Simulation summary

CdCoO2 in P-4m2
functional: SevenNet-l3i5 (machine-learned potential)
remark: not the ground state; without LO-TO splitting
ω_max(Γ): 435 cm-1

Al2AsSb in Pmn21, uniaxially strained by -3% along [010]
functional: HSE06
calculated smallest direct gap: 1.654 eV